Computed values

formula  symmetry  system  functional  remark  result
nickel monoaluminide  Pm-3m  Cr_Al  r2SCAN  not checked against measurements  formation energy relative to that of Cr's most stable site (extreme Ni-rich limit, where a native defect costs no energy) 0.00 eV; formation energy relative to that of Cr's most stable site (extreme Al-rich limit, where a native defect costs no energy) 0.82 eV; formation energy relative to that of Cr's most stable site (chemical potentials midway between their two extremes) 0.00 eV
MoSi2  I4/mmm  Cr on Mo's site  RPBE  not checked against measurements  formation energy relative to that of Cr's most stable site (extreme Mo-rich limit, where a native defect costs no energy) 1.78 eV; formation energy relative to that of Cr's most stable site (extreme Si-rich limit, where a native defect costs no energy) 0.00 eV; formation energy relative to that of Cr's most stable site (chemical potentials midway between their two extremes) 0.00 eV
nickel monosilicide  Pnma  Cr_Ni  r2SCAN  not checked against measurements; it's magnetic in only some functionals  formation energy relative to that of Cr's most stable site (extreme Ni-rich limit, where a native defect costs no energy) 0.92 eV; formation energy relative to that of Cr's most stable site (extreme Si-rich limit, where a native defect costs no energy) 0.00 eV; formation energy relative to that of Cr's most stable site (chemical potentials midway between their two extremes) 0.00 eV
ruthenium aluminide  Pm-3m  Cr_Ru  PBEsol  not checked against measurements  formation energy relative to that of Cr's most stable site (extreme Ru-rich limit, where a native defect costs no energy) 2.03 eV; formation energy relative to that of Cr's most stable site (extreme Al-rich limit, where a native defect costs no energy) 0.00 eV; formation energy relative to that of Cr's most stable site (chemical potentials midway between their two extremes) 0.89 eV